We ran DFT-PBEsol on VFeCoSn (space group F-43m) (remark: without LO-TO splitting) and found that its top zone-centre optical mode is 240 cm⁻¹.